hafnium (space group P6₃/mmc, no. 194), He interstitial at the (0001) I2 stacking fault / r2SCAN meta-GGA / distance from He to its nearest atom (on the lowest site in the fault): 2.144 Å / distance from He to its nearest atom (far from the fault): 1.998 Å / relaxation volume (far from the fault): 7.1 Å³
Mo (space group Im-3m), interstitial He at the 1/2⟨111⟩ screw dislocation, Burgers vector 1/2⟨111⟩, line along ⟨111⟩, one defect per 8.1 Å of line / DFT (PBEsol) / distance from He to its nearest atom (in the bulk): 1.9 Å / Löwdin charge of He (in the bulk): 0.23 e
aluminum (space group Fm3̄m, no. 225), He interstitial at the 60° 1/2⟨110⟩ dislocation, slip vector 1/2⟨110⟩ on (111), line sense along ⟨110⟩, one defect per 8.5 Å of dislocation length / DFT (PBEsol) / distance from He to its nearest atom (at the core): 2.14 Å / Löwdin charge of He (at the core): 0.12 e / distance of its best site from the core's centre: 2.0 Å / excess Voronoi volume of its best site in the clean core: 5.5 %